Computed values

r2SCAN+rVV10 gives an O vacancy plus N close to the interface between amorphous HfO2 and a WS2 monolayer (1.1 Å from interface 1 on the amorphous HfO2 side) (remark: one site in one model; shallow levels aren't counted) a stable defect charge at EF = EV of 1L-WS2 of 1 e and a q_stable (EF = E_CBM of monolayer WS2) of -1 e.